DFT results

| compound | symmetry | system | functional | remark | result |
|---|---|---|---|---|---|
| 4H-SiC | P63mc | As on Si's site next to a vacancy of C, on the hexagonal site of Si and the quasi-cubic site of C, net spin 0 μB at charge +3 and 1 μB at charge +2 | HSE06 | the pair isn't bound at some charges | (+3/+2) charge transition level above the VBM 0.76 eV; (+3/+2) charge transition level below the CBM 2.38 eV |
| ZnInGaO4 | R3m | W on In's site, ordered model, charge +3, no free-carrier scattering, 1e20 defects/cm³, averaged over directions | r2SCAN + T-matrix and Boltzmann transport | this method missed its lab check on dopants that give free carriers; the change in the bonds probably reaches beyond the atoms calculated; the real, disordered material conducts heat much less well | lattice thermal conductivity κ_L at 300 K in the mass-only approximation for defect scattering 22.9 W m⁻¹ K⁻¹ |
| 2H-WSe₂ (P63/mmc) substitutionally doped with tantalum to 6.7×10²⁰ cm⁻³ (4.17% of the tungsten sites) | - | neutral dopants periodically arranged in the layered bulk, cell fixed to the undoped r2SCAN+rVV10 one, spin-orbit interaction omitted | LAK on r2SCAN+rVV10 geometries | not checked against measurements; the sampled k-points may miss some valleys | E_VBM − E_F 0.268 eV; depth of the Fermi level below the CBM 1.427 eV |
| amorphous SiO2 with 4.1 Si-CH3 per nm² | - | surface O atom (bonded to Si, and to Zr of the adsorbate; 0.5 Å below the adsorbate-free surface's top heavy atom) beside reacted ZrCl4 (split into Cl3Zr (on O) and Cl (on Si)), coverage 0.69 per nm² | HSE06 ΔSCF on r2SCAN+rVV10 geometries | its lab check passed, but had no case like this; one small patch, and a learned potential made the glass; other products may be lower | O 1s core ionization energy (relative to the vacuum level of the surface with no adsorbate, calibrated using one experimental peak) 536.60 eV; O 1s binding energy shift relative to the substrate peak -0.67 eV |
| adsorbate-free Mo(110) | - | W atom (in C5O5W; bonded to 5 C, and to 2 Mo of the surface) of the adsorbed product of the step W(CO)6 → W(CO)5* + CO*, coverage = 0.89/nm2 | r2SCAN ΔSCF on r2SCAN+rVV10 geometries | its lab check passed, but had no case like this; its calibration, in a metal, may not carry over; the product may have lower forms; less sure for a transition metal in a compound | binding energy E_b of the tungsten 4f7/2 level with respect to the Fermi energy after calibration to one experimental line 31.19 eV |
| an isolated pair of neutral Ne and S atoms | - | lowest electronic state found, relative to the separate atoms | scalar-relativistic PBE0 | not checked against measurements | two-body interaction energy at 0.35 Å separation 1054.9 eV; two-body interaction energy at 0.4 Å separation 767.2 eV; two-body interaction energy at 0.45 Å separation 580.7 eV; two-body interaction energy at 0.5 Å separation 452.5 eV; two-body interaction energy at 0.6 Å separation 263.8 eV; two-body interaction energy at 0.7 Å separation 149.8 eV |
| rutile GeO2 | P42/mnm | N on O's site next to a vacancy of O, charge +2, spin 1/2, about C2v symmetry, nucleus: Ge with 4 O at 1.76 to 1.88 Å and 1 N at 1.86 Å, 1.86 Å from the atom with the most spin, mean of 2 alike | PBEsol on HSE06 geometries | the isotropic part lacks core polarization | isotropic component of the germanium-73 hyperfine tensor 20.0 MHz; ⁷³Ge dipolar hyperfine constant T (A∥ = a_iso + 2T) 0.36 MHz |
| W(110) with 3.5 F/nm² on the terrace | - | etch step *WF4 + *F → WF5(g) (the W is an adatom, and takes F from the terrace), 1.13 nm² slab cell | rev-vdW-DF2//r2SCAN+rVV10 | not checked against measurements; the reference surface isn't in its lowest form; the surface rearranged as it relaxed | energy change of the surface reaction up to the adsorbed products, without desorption 0.67 eV; E(adsorbed product, lowest form found) − E(reactant state) 0.63 eV |
| the reaction CH2NCH2CH2N* → CHNCH2CH2N* + H* on Al/Ni-terminated NiAl(110) | - | - | harmonic transition-state theory on rev-vdW-DF2 | this method missed its lab check on barriers | lg(k_fwd/s⁻¹) at 200 °C 6.0; lg(k_fwd/s⁻¹) at 300 °C 7.4; lg(k_fwd/s⁻¹) at 400 °C 8.3; log10 of the reverse rate coefficient in s⁻¹ per surface site at 300 °C, for unit coverages of the reacting species 6.0 |
| the reaction Ir(CH2CHCHCH2)* → Ir* + CH2CHCHCH2* on Ir(111) | - | - | rev-vdW-DF2 | this method missed its lab check | forward activation barrier from the adsorbed reactant 1.05 eV |
| wurtzite GaN | P6₃mc, No. 186 | arsenic–arsenic defect pair (As_N–As_N), in the q = +2 charge state | r²SCAN | - | Bader effective charge of an individual Ga atom at a distance of 2.0 Å from the defect center 1.26 e; q_Bader(Ga) averaged over 4 atoms 2.8 Å from the defect center 1.46 e; q_Bader(N) averaged over 2 atoms 2.9 Å from the defect center -1.60 e; Bader effective charge of an individual N atom at a distance of 3.1 Å from the defect center -1.57 e; Bader effective charge of an individual N atom at a distance of 3.5 Å from the defect center -1.60 e; Bader effective charge of an individual N atom at a distance of 3.6 Å from the defect center -1.60 e |
| gaseous CoCp | - | name: (cyclopentadienyl)cobalt | B2GP-PLYP-D3(BJ)//ωB97X-D3(BJ) | this method's mean absolute error is over its lab check's limit | AIE 7.06 eV |